Simulation summary

MACE-MPA-0 (machine-learned potential) gives cubic Mn₃S₄ (Fd3̄m) (under biaxial strain of +2.4% in the (111) plane) an average volume per atom of 18 Å³ per atom.
rSCAN gives cubic SrF₂ (under biaxial strain of +2% in the (110) plane) a strain energy of 4.157 meV per atom and an average of the two in-plane principal stresses (tension taken as positive) of 2.448 GPa.
DFT (PBEsol) gives B3 BeS (remark: without LO-TO splitting) a highest-frequency Γ mode without LO–TO splitting of 578 cm⁻¹.
DFT (PBEsol) predicts that tetragonal VFe₂Co (P4/mmm) (+0.75% axial strain in the [100] direction) (remark: doubtful) has a magnetic moment of 1.1 Bohr magnetons per atom.